Calculated properties

1. amorphous oxide of In and Ga in the atomic ratio 1:5, O atom (neighbours Ga at 1.82 Å (which has 4 O), Ga at 1.86 Å (5 O), Ga at 2.10 Å (5 O); 2.21 Å from the defect) at an O vacancy (charge +2; the missing O was bonded to 3 Ga; nearest metals Ga at 2.0 Å, Ga at 2.0 Å, Ga at 2.3 Å, Ga at 2.8 Å and Ga at 3.0 Å): LAK on r2SCAN geometries (remark: such values missed their lab check; a learned potential made the glass) quadrupole coupling C_Q of ¹⁷O 5.14 MHz, field-gradient asymmetry η 0.56
2. amorphous In-Ga oxide (In:Ga = 2:1), O atom (bonded to 1 In and 2 Ga at 1.86 to 2.10 Å), defect-free, quenched sample 7: LAK on r2SCAN geometries (remark: such values missed their lab check; a learned potential made the glass) quadrupole coupling C_Q of ¹⁷O 4.09 MHz
3. amorphous oxide of Ga and Zn in the atomic ratio 2:1, O atom (bonded to 2 Ga and 1 Zn; 2.40 Å from the defect) at an O vacancy (charge +2; the missing O was bonded to 2 Ga and 1 Zn; nearest metals Ga at 2.3 Å, Ga at 2.5 Å, Ga at 2.6 Å, Zn at 3.1 Å and Ga at 3.4 Å): HSE06 on r2SCAN geometries (remark: such values missed their lab check; a learned potential made the glass) quadrupole coupling C_Q of ¹⁷O 5.50 MHz
4. amorphous InGaZnO_x (In/Ga/Zn molar ratio 1/2/1), O atom (bonded to 2 In and 1 Zn; 3.40 Å from the defect) at an O vacancy (charge +2; the missing O was bonded to 2 In and 1 Ga; nearest metals Ga at 2.4 Å, In at 2.4 Å, In at 2.4 Å, Zn at 3.0 Å and In at 3.6 Å): DFT (r2SCAN) (remark: such values missed their lab check; a learned potential made the glass) quadrupole coupling C_Q of ¹⁷O -4.88 MHz, field-gradient asymmetry η 0.41
5. amorphous In-Ga oxide (In:Ga = 1:2), O atom (bonded to 1 In and 2 Ga; 2.98 Å from the defect) at interstitial H (charge +1; as a hydroxyl; nearest metals Ga at 2.4 Å, Ga at 2.5 Å, In at 2.6 Å, Ga at 2.9 Å and In at 3.3 Å): DFT (r2SCAN) (remark: such values missed their lab check; a learned potential made the glass; includes a lasting rearrangement of the glass) quadrupole coupling C_Q of ¹⁷O 5.67 MHz, field-gradient asymmetry η 0.18
6. amorphous In-Ga oxide (In:Ga = 3:1), O atom (bonded to 4 In at 2.19 to 2.34 Å), defect-free, quenched sample 5: r2SCAN with semicore states (remark: such values missed their lab check; a learned potential made the glass) quadrupole coupling C_Q of ¹⁷O 3.53 MHz
7. amorphous In-Zn oxide (In:Zn = 2:1), O atom (bonded to 2 In and 2 Zn at 1.96 to 2.27 Å), defect-free, quenched sample 5: LAK on r2SCAN geometries (remark: such values missed their lab check; a learned potential made the glass) quadrupole coupling C_Q of ¹⁷O -1.80 MHz
8. amorphous InGaZnO_x (In/Ga/Zn molar ratio 1/4/1), O atom (bonded to 1 In, 2 Ga and 1 Zn; 3.08 Å from the defect) at interstitial H (charge +1; as a hydroxyl; nearest metals Ga at 2.2 Å, Zn at 2.4 Å, Ga at 2.7 Å, In at 2.8 Å and In at 2.9 Å): LAK on r2SCAN geometries (remark: such values missed their lab check; a learned potential made the glass) quadrupole coupling C_Q of ¹⁷O -1.44 MHz
9. amorphous In-Ga-Zn oxide (In:Ga:Zn = 2:3:1), O atom (of a hydroxyl; neighbours Ga at 1.83 Å (which has 4 O), In at 2.15 Å (6 O); H at 1.043 Å; 1.04 Å from the defect) at interstitial H (charge -1; as a hydroxyl; nearest metals Ga at 2.4 Å, Ga at 2.5 Å, In at 2.6 Å, Ga at 2.8 Å and In at 3.2 Å): DFT (r2SCAN) (remark: such values missed their lab check; a learned potential made the glass; the structure isn't a minimum in HSE06; metals trap two of the electrons, and in HSE06 such forms are almost never as stable as charge +1) quadrupole coupling C_Q of ¹⁷O 6.50 MHz, field-gradient asymmetry η 0.24
10. amorphous InGaZnO_x (In/Ga/Zn molar ratio 3/2/1), O atom (bonded to 1 In and 2 Ga; to 2 In and 2 Ga without the defect; 2.50 Å from the defect) at an O vacancy (charge +2; the missing O was bonded to 3 In; nearest metals In at 2.0 Å, In at 2.3 Å, In at 2.4 Å, Ga at 3.1 Å and Ga at 3.4 Å): LAK on r2SCAN geometries (remark: such values missed their lab check; a learned potential made the glass) quadrupole coupling C_Q of ¹⁷O 4.31 MHz
11. amorphous oxide of In and Zn in the atomic ratio 5:1, O atom (bonded to 3 In and 1 Zn; 3.07 Å from the defect) at an O vacancy (charge +2; the missing O was bonded to 3 In; nearest metals In at 2.3 Å, In at 2.5 Å, In at 3.2 Å, In at 3.6 Å and In at 3.7 Å): LAK on r2SCAN geometries (remark: such values missed their lab check; a learned potential made the glass; includes a lasting rearrangement of the glass) quadrupole coupling C_Q of ¹⁷O -1.79 MHz
12. amorphous oxide of Ga and Zn in the atomic ratio 1:1, O atom (bonded to 2 Ga and 1 Zn; 2.28 Å from the defect) at an O vacancy with one H 2.2 Å away (charge -1; as H on metal; the missing O was bonded to 1 Ga and 3 Zn; the metals nearest to the vacant site are Zn at 1.5 Å, Zn at 1.9 Å, Zn at 2.1 Å, Ga at 2.3 Å and Ga at 3.4 Å): DFT (r2SCAN) (remark: such values missed their lab check; a learned potential made the glass; the structure isn't a minimum in HSE06; metals trap two of the electrons) quadrupole coupling C_Q of ¹⁷O 4.65 MHz, field-gradient asymmetry η 0.78
13. amorphous InGaZnO_x (In/Ga/Zn molar ratio 10/1/1), O atom (bonded to 3 In; to 4 In without the defect; 3.11 Å from the defect) at interstitial H (charge +1; as a hydroxyl; nearest metals In at 2.7 Å, In at 2.7 Å, In at 2.9 Å, Zn at 3.1 Å and In at 3.1 Å): DFT (r2SCAN) (remark: such values missed their lab check; a learned potential made the glass) quadrupole coupling C_Q of ¹⁷O 3.89 MHz, field-gradient asymmetry η 0.48
14. amorphous oxide of Ga and Zn in the atomic ratio 1:5, O atom (bonded to 3 Ga at 1.86 to 2.11 Å), defect-free, melt-quenched sample 6: r2SCAN with semicore states (remark: such values missed their lab check; a learned potential made the glass) quadrupole coupling C_Q of ¹⁷O 3.92 MHz
15. amorphous InGaZnO_x (In/Ga/Zn molar ratio 1/1/4), O atom (bonded to 1 In and 3 Zn at 1.94 to 2.16 Å), defect-free, melt-quenched sample 5: r2SCAN with semicore states (remark: such values missed their lab check; a learned potential made the glass) quadrupole coupling C_Q of ¹⁷O 1.41 MHz
16. Ga₂O₃ in the amorphous state, O atom (bonded to 2 Ga; 2.70 Å from the defect) at an O vacancy (charge 0; the missing O was bonded to 3 Ga; nearest metals Ga at 1.6 Å, Ga at 1.6 Å, Ga at 2.7 Å, Ga at 3.1 Å and Ga at 3.6 Å): LAK on r2SCAN geometries (remark: such values missed their lab check; a learned potential made the glass) quadrupole coupling C_Q of ¹⁷O -5.12 MHz
17. In₂O₃ in the amorphous state, O atom (bonded to 3 In at 2.09 to 2.15 Å), defect-free, melt-quenched sample 7: r2SCAN with semicore states (remark: such values missed their lab check; a learned potential made the glass) quadrupole coupling C_Q of ¹⁷O 3.47 MHz
18. amorphous InGaZnO_x (In/Ga/Zn molar ratio 4/1/1), O atom (bonded to 4 In; 3.43 Å from the defect) at an O vacancy (charge +2; the missing O was bonded to 4 In; nearest metals In at 2.0 Å, In at 2.3 Å, In at 2.5 Å, In at 2.6 Å and In at 3.1 Å): DFT (r2SCAN) (remark: such values missed their lab check; a learned potential made the glass; includes a lasting rearrangement of the glass) quadrupole coupling C_Q of ¹⁷O -2.84 MHz, field-gradient asymmetry η 0.61
19. amorphous InGaZnO_x (In/Ga/Zn molar ratio 1/3/2), O atom (bonded to 2 Ga and 1 Zn; 3.21 Å from the defect) at interstitial H (charge -1; as H on metal; nearest metals Ga at 1.8 Å, Zn at 1.8 Å, Zn at 2.8 Å, In at 2.9 Å and Ga at 3.1 Å): HSE06 on r2SCAN geometries (remark: such values missed their lab check; a learned potential made the glass; usually not the lowest form at this charge; the sign means little, as η is near 1) quadrupole coupling C_Q of ¹⁷O 5.12 MHz
20. amorphous InGaZnO_x (In/Ga/Zn molar ratio 5/1/3), O atom (bonded to 3 In and 1 Zn; 3.34 Å from the defect) at an O vacancy holding one H (charge -1; as H on metal; the missing O was bonded to 3 In and 1 Zn; nearest metals In at 2.0 Å, In at 2.0 Å, Zn at 2.3 Å, In at 2.5 Å and In at 3.7 Å): DFT (r2SCAN) (remark: such values missed their lab check; a learned potential made the glass; it may ionize in a larger cell; metals trap two of the electrons, and in HSE06 such forms are almost never as stable as charge +1) quadrupole coupling C_Q of ¹⁷O -2.88 MHz, field-gradient asymmetry η 0.36
21. amorphous oxide of Ga and Zn in the atomic ratio 5:1, O atom (bonded to 3 Ga at 1.83 to 1.89 Å) (the higher in coupling of 2 such), defect-free, melt-quenched sample 8: LAK on r2SCAN geometries (remark: such values missed their lab check; a learned potential made the glass) quadrupole coupling C_Q of ¹⁷O 6.15 MHz
22. amorphous oxide of Ga and Zn in the atomic ratio 1:2, O atom (bonded to 2 Ga and 1 Zn at 1.82 to 2.02 Å), defect-free, melt-quenched sample 7: LAK on r2SCAN geometries (remark: such values missed their lab check; a learned potential made the glass) quadrupole coupling C_Q of ¹⁷O 4.97 MHz
23. InGaZnO₄ in the amorphous state, O atom (bonded to 2 In and 1 Ga; 3.98 Å from the defect) at interstitial H (charge +1; as a hydroxyl; nearest metals In at 2.5 Å, Zn at 2.5 Å, Zn at 2.5 Å, Ga at 2.8 Å and Zn at 3.1 Å): HSE06 on r2SCAN geometries (remark: such values missed their lab check; a learned potential made the glass) quadrupole coupling C_Q of ¹⁷O 4.87 MHz
24. amorphous oxide of In and Zn in the atomic ratio 1:2, O atom (bonded to 1 In and 3 Zn; 2.99 Å from the defect) at an O vacancy (charge 0; the missing O was bonded to 4 Zn; nearest metals Zn at 1.4 Å, Zn at 1.6 Å, Zn at 1.7 Å, Zn at 2.3 Å and Zn at 3.1 Å): DFT (r2SCAN) (remark: such values missed their lab check; a learned potential made the glass) quadrupole coupling C_Q of ¹⁷O 2.02 MHz, field-gradient asymmetry η 0.27